Simulation summary

[r2SCAN] B4 ZnO, Pt at the Zn position, total spin moment of 1 μB in the +1 charge state and 0 μB in the 0 charge state (remark: the spin is unsure; such values missed their lab check): relaxation energy (charge +1, from the geometry of charge 0) = 0.86 eV, Huang Rhys factor (charge +1, from the geometry of charge 0) = 26, effective phonon energy (charge +1, along the +1/0 configuration coordinate) = 28 meV, relaxation energy (charge 0, from the geometry of charge +1) = 0.79 eV, Huang Rhys factor (charge 0, from the geometry of charge +1) = 31, effective phonon energy (charge 0, along the +1/0 configuration coordinate) = 20 meV
[PBEsol ΔSCF on r2SCAN+rVV10 geometries] clean (100) facet of the cubic polymorph of TaN (distorted structure), O atom (bonded to H and C, and to Ta of the surface) of intact adsorbed EtCOOH, adsorbate coverage of 0.65 per nm² (remark: not checked against measurements; the thin slab distorts; the surface is metastable, as it has a lower form; the slab is probably too thin, so it may be 0.4 eV off; at best metastable, as a reacted form is lower): core-level O 1s binding-energy shift (relative to O bonded to H and C in gaseous EtCOOH, after adding the adsorbate-free surface's work function) = -2.87 eV
[PBEsol on HSE06 geometries] 3C-GaP, vacancy–Te complex (V_Ga–Te_P), charge +1, spin 3/2, about C3v symmetry, nucleus: Te with 3 Ga at 2.68 Å, part of the defect, 3.52 Å from the atom with the most spin (remark: the ground state is unsure; not a gapped ground state in this method; the isotropic part lacks core polarization; in a test radical the isotropic part was over 25% off the all-electron value): isotropic ¹²⁵Te hyperfine coupling a = -573 MHz, axial ¹²⁵Te hyperfine coupling b (A∥ = a + 2b) = -50.1 MHz
[r2SCAN] Ga-Zn-O in the amorphous phase (Ga:Zn at. ratio 5:1), O atom (bonded to 4 Ga at 1.87 to 2.23 Å), quenched structure 8, no defects (remark: such values missed their lab check; a learned potential made the glass): quadrupole coupling C_Q of ¹⁷O = 4.35 MHz, field-gradient asymmetry η = 0.51
[HSE06 ΔSCF on r2SCAN geometries] monoclinic HfO2 (P21/c, #14), vacancy–Zr complex (V_O–Zr_Hf), charge -2, on the O site with 4 Hf at 2.14 to 2.25 Å, atom: O with 2 Hf at 1.99 to 2.08 Å and 1 Zr at 2.14 Å, 2.1 Å from the defect (remark: such values missed their lab check; the ground state's spin is unsure): core-level O 1s binding-energy shift (relative to the same site in the perfect crystal) = -0.88 eV, core-level O 1s binding-energy shift (relative to the mean over O's sites in the perfect crystal) = -1.14 eV
[r2SCAN] amorphous In-Ga-Zn oxide (In:Ga:Zn = 1:1:4), O atom (bonded to 2 Ga and 1 Zn; 3.71 Å from the defect) at interstitial H (charge +1; as a hydroxyl; nearest metals Zn at 2.4 Å, Ga at 2.4 Å, Zn at 2.6 Å, In at 2.7 Å and Ga at 3.3 Å) (remark: such values missed their lab check; a learned potential made the glass; includes a lasting rearrangement of the glass): quadrupole coupling C_Q of ¹⁷O = 5.92 MHz, field-gradient asymmetry η = 0.13
[TASK] O-vacancy defect close to the Al2O3-on-InP(001) interface (InP termination: In), 0.1 Å into the amorphous Al2O3 from interface 1, the upper cation-terminated (001) face of InP against Al2O3 (remark: one site in one model; includes a wider rearrangement of the stack; the same calculation in HSE06 missed its lab check): transition level above valence band of InP (0/-1) = 1.62 eV
[r2SCAN on r2SCAN+rVV10 geometries] adsorbate-free Cu(111), Al atom (bonded to 3 H and N, and to 3 Cu of the surface) of intact adsorbed AlH3(NMe3), adsorbate coverage of 1.14 per nm² (remark: at best metastable, as a reacted form is lower): Bader charge of Al (ground state) = 2.18 e, Bader charge of Al (with the core hole, counting its charge) = 1.62 e, adsorbate's gain of Bader electrons with the core hole (which overstates the charge transfer) = 1.09
[r2SCAN] MoC (P-6m2), Ag on C's site, rich limits set by the pure elements or spontaneous vacancies, ignoring other compounds (remark: not checked against measurements): solution energy (Mo-rich, Ag from bulk Ag) = 8.53 eV, solution energy (C-rich, Ag from bulk Ag) = 8.96 eV
[RPBE on rescaled r2SCAN geometries] single Cl atom inserted into amorphous Ru72B28, single cell, highest saddle of the easiest percolating path, local environment Ru(2.16), Ru(2.16), Ru(2.19), Ru(2.67) Å, no ZPE (remark: not checked against measurements; one hop may have a higher saddle; for H in metallic glasses such barriers are mostly above the measured ones; a learned potential made the glass): activation energy of permeation (per atom, from Cl2 gas) = 4.72 eV
[PBEsol] adsorbed Sn monomer at a type-B step (triangular microfacet) on Zn(0001) (remark: the same calculation in r2SCAN+rVV10 missed its lab check on barriers): hopping barrier along the step's foot = 0.173 eV, barrier for descending the step by a hop, from its upper edge = 0.770 eV, barrier for descending the step by exchange, from its upper edge = 0.237 eV
[HSE06-D3(BJ)//r2SCAN+rVV10 with a ωB97M-V cluster correction] OH-terminated α-cristobalite SiO2(101) with 4.9 OH nm⁻² as single silanols, reaction O-InEt2* + NH3 → O-InEt(NH2)* + C2H6 (co-reactant's ligand exchange; following O-H* + InEt3 → O-InEt2* + C2H6; the grafted In is bonded to one O and one OH of the surface), 1.63 nm² supercell (remark: not checked against measurements; includes a rearrangement of the surface): adsorption energy before reaction (negative if bound) = -0.80 eV
[HSE06] β-Ga2O3 (C2/m), Ca on Ga's site next to In on Ga's site, charge +1, spin 1, on the Ga site with 6 O at a mean 2.00 Å and the Ga site with 6 O at a mean 2.00 Å, about C1 symmetry, nucleus: Ca with 6 O at 2.13 to 2.32 Å, part of the defect, 2.32 Å from the atom with the most spin (remark: the isotropic part lacks core polarization): isotropic ⁴³Ca hyperfine coupling a = 2.29 MHz, axial ⁴³Ca hyperfine coupling b (A∥ = a + 2b) = -0.28 MHz
[r2SCAN] In-Ga-O in the amorphous phase (In:Ga at. ratio 2:1), O atom (bonded to 3 In and 1 Ga; 2.60 Å from the defect) at an O vacancy holding two H (charge +2; as one H on metal and a hydroxyl; the missing O was bonded to 2 In and 2 Ga; nearest metals Ga at 1.9 Å, In at 2.2 Å, In at 2.3 Å, Ga at 3.3 Å and Ga at 3.5 Å) (remark: not checked against measurements; a learned potential made the glass; without the cell's charged background, about 0.2 eV higher per unit of positive charge; with the core hole its sign may differ): initial-state O 1s binding-energy shift (relative to its element's mean in the defect-free film) = 0.80 eV, initial-state O 1s binding-energy shift (relative to the same atom without the defect) = 0.69 eV
[r2SCAN] CdS (P63mc), wurtzite structure, in shear on (0001) along [2-1-10], other stresses relaxed: stiffness of the softest long-wavelength acoustic wave (at 24.5% shear strain) = 3.2 GPa
[RPBE at r2SCAN's lattice] HfZrO4 (Pc), Si on Hf's site next to Ta on Hf's site, polar orthorhombic phase, Hf and Zr in alternate (001) planes, charge -1, C1 symmetry: mean distance from Si to 3 O neighbours (for the defect's Si) = 1.796 Å
[PBEsol on HSE06 geometries] rutile TiO2 (P42/mnm), Os on Ti's site, charge +1, spin 3/2, about D2h symmetry, nucleus: Ti with 6 O at 1.89 to 2.01 Å, 3.02 Å from the atom with the most spin, mean of 2 alike (remark: hardly checked against measurements for such a metal): isotropic ⁴⁷Ti hyperfine coupling a = -3.91 MHz, axial ⁴⁷Ti hyperfine coupling b (A∥ = a + 2b) = -0.40 MHz
[rev-vdW-DF2] adlayer of OH on the Al-terminated (110) surface of D0₂₃-type ZrAl3, surface cell area 1.47 nm² (remark: not checked against measurements): mean formation energy per adsorbate (0.7 per nm², against H2O(g) and H2(g)) = -1.68 eV, mean formation energy per adsorbate (2.0 per nm², against H2O(g) and H2(g)) = -1.67 eV
[PBEsol ΔSCF on HSE06 geometries] (100)-oriented orthorhombic Hf0.5Zr0.5O2 on amorphous Al2O3, Hf atom (bonded to 6 O at 2.08 to 2.34 Å; 2.1 Å from the defect's centre; 1.1 Å into the orthorhombic Hf0.5Zr0.5O2 from the interface) at an O vacancy (charge -1; spin moment 1 μB; at the interface) in a stack (remark: atoms' shifts narrowly missed their lab check; one small model of the interface; the alloy is an ordered stand-in; the frozen core made Hf's shifts 21% too large in test molecules): initial-state part of the Hf 4f shift (relative to the mean line inside the orthorhombic Hf0.5Zr0.5O2 without the defect) = -0.35 eV
[HSE06] interstitial H near the interface of Si3N4 on the polar faces of GaN, 1.0 Å into the amorphous Si3N4 from interface 1, the Ga face, (0001), of GaN against Si3N4, bonded to 1 N at charge +1, bonded to 1 Si at charge -1, Fermi level at the VBM of GaN, against H2 molecules (remark: one site in one model; not checked against measurements): formation energy (charge +1) = -2.63 eV
[rev-vdW-DF2] O in-diffusion saddle point at the (10-10)-oriented Ru surface, O adlayer at 10.1 atoms nm⁻², 7 per cell, its weakest-bound atom between the most stable site no deeper than 2.15 Å and the most stable site 2.15–4.3 Å deep, other adatoms left on the surface (remark: the saddle leads to a state with another adatom moved): vibrational frequency of O in the fixed host (lower of two modes across the path) = 470 cm⁻¹, vibrational frequency of O in the fixed host (higher of two modes across the path) = 806 cm⁻¹
[RPBE//rev-vdW-DF2] elementary step Co(CO)3(NO)* → Co(CO)3* + NO* over the Si termination of CoSi2(111) in the presence of preadsorbed chlorine (8.1 atoms/nm²), surface cell area 1.12 nm² (remark: the surface itself rearranges; only an estimate, as no saddle converged): energy of the transition state relative to the gas-phase reactant = 2.98 eV
[HSE06 ΔSCF on r2SCAN geometries] corundum (Al2O3), Zr–F complex (Zr_Al–F_O), charge -2, atom: F with 2 Al at 1.81 to 1.93 Å, 5 O at 2.17 to 2.36 Å and 1 Zr at 2.20 Å, part of the defect (remark: such values missed their lab check, which had only other elements): core-level F 1s binding-energy shift (relative to F on O's site at charge +1) = -4.34 eV
[a collision-limit estimate on ωB97M(2)//PBE0-D3(BJ)] gas-phase reaction Ca(OMe)2 → Ca(OMe) + OMe (remark: not checked against measurements): log10 of an upper bound on the high-pressure rate constant in s⁻¹ (200 °C) = -25.8, log10 of an upper bound on the high-pressure rate constant in s⁻¹ (300 °C) = -18.3, log10 of an upper bound on the high-pressure rate constant in s⁻¹ (400 °C) = -13.0
[HSE06] 3C-SiC (F-43m), Al on Si's site next to C on Si's site, in its lowest form at each charge (remark: not checked against measurements): change in formation energy at a hydrostatic volume change of +1.5% (charge +1, Fermi level at the valence band top) = 56 meV, change in formation energy at +1% strain under uniaxial stress along [110] in the most favourable orientation (charge +1, Fermi level at the valence band top) = 18 meV
[r2SCAN with HSE06 band edges] MgZn7Se8 (F-43m), Co on Mg's site, an ordered alloy, in the growth that favours it most, with chemical potentials relative to the elements of -0.13 eV for Co and -2.42 eV for Mg (remark: not converged with the cell's size; not checked against measurements): formation energy with Fermi level at valence band top (charge +1) = -0.23 eV
[HSE06 on r2SCAN geometries] amorphous Ga-Zn oxide (Ga:Zn = 2:1), H atom (neighbours Ga at 1.63 Å (which has 3 O), Zn at 1.87 Å (3 O); nearest O at 2.77 and 2.81 Å) at an O vacancy holding one H (charge 0; as H on metal; the missing O was bonded to 2 Ga and 1 Zn; nearest metals Zn at 1.7 Å, Ga at 1.8 Å, Ga at 2.2 Å, Zn at 3.8 Å and Zn at 3.8 Å) (remark: not checked against measurements; a learned potential made the glass; the structure isn't a minimum in HSE06; it may ionize in a larger cell; this form is never the stable one in HSE06): isotropic ¹H hyperfine coupling = 27.8 MHz, principal ¹H hyperfine value (smallest in size) = 24.1 MHz, principal ¹H hyperfine value (middle in size) = 25.1 MHz, principal ¹H hyperfine value (largest in size) = 34.3 MHz
[r2SCAN] amorphous Ta4N with one added Pd atom, largest interstitial voids as initial sites, relaxed, arithmetic mean over sites (remark: a learned potential made the glass): Bader charge of Pd (at the easiest hop's saddle) = -1.23 e, Bader volume of Pd (at the easiest hop's saddle) = 19.9 Å³, magnetic moment of Pd (at the easiest hop's saddle) = 0 μB, distance from Pd to its nearest atom (at the easiest hop's saddle) = 2.46 Å
[r2SCAN+rVV10] galena (PbS) (Fm-3m), interstitial Cr (remark: a lower state may be missing): unpaired electrons (charge +3) = 3, unpaired electrons (charge +2) = 4, unpaired electrons (charge +1) = 5, local moment on the Cr atom (charge +3, in its PAW sphere) = 2.72 μB, local moment on the Cr atom (charge +2, in its PAW sphere) = 3.20 μB, local moment on the Cr atom (charge +1, in its PAW sphere) = 3.50 μB
[G0W0@ωB97X-D3(BJ)//ωB97X-D3(BJ)] gaseous AlF2, name: aluminium difluoride (remark: not checked against measurements): binding energy of occupied level 1 (counted from the highest, with levels of like energy grouped) = 9.8 eV, binding energy of occupied level 2 (counted from the highest, with levels of like energy grouped) = 15.1 eV, binding energy of occupied level 3 (counted from the highest, with levels of like energy grouped) = 15.6 eV, binding energy of occupied level 4 (counted from the highest, with levels of like energy grouped) = 16.2 eV, binding energy of occupied level 5 (counted from the highest, with levels of like energy grouped) = 16.5 eV, binding energy of occupied level 6 (counted from the highest, with levels of like energy grouped) = 17.3 eV
[PBEsol on r2SCAN geometries] IrSi (Pnma, #62), vacancy-mediated Pt diffusion, Si-substitutional, in a pair with V_Si, axes chosen so that c > a > b, rich limits at Δμi = 0 or zero vacancy formation energy, whichever is reached first, without other compounds (remark: the same calculation in r2SCAN missed its lab check; an upper bound; diffusion in real samples may be far faster): activation energy of diffusion with equilibrium vacancies (Ir-rich) = 2.56 eV, activation energy of diffusion with equilibrium vacancies (Si-rich) = 4.02 eV
[r2SCAN ΔSCF on HSE06 geometries] (100)-oriented orthorhombic Hf0.5Zr0.5O2 on amorphous SiO2, O atom (bonded to 2 Hf at 1.99 to 2.66 Å and 1 Zr at 2.02 Å; 2.9 Å from the defect's centre; 3.1 Å into the orthorhombic Hf0.5Zr0.5O2 from the interface) at an O vacancy (charge 0; 4.5 Å into the orthorhombic Hf0.5Zr0.5O2 from the interface) in a stack (remark: atoms' shifts narrowly missed their lab check; one small model of the interface; the alloy is an ordered stand-in): core-level O 1s binding-energy shift (relative to the mean line inside the orthorhombic Hf0.5Zr0.5O2 without the defect) = -0.76 eV